DFT results

Task: estimate the DFT-r2SCAN result for MoRuRhSi (space group I4/mmm, no. 139).
Answer: mean atomic volume 13 Å^3/atom

Q: What does DFT-PBEsol give for La3Y3Hg3Mg2Al (space group Imm2, no. 44)?
A: The mean atomic volume is 27 Å^3/atom.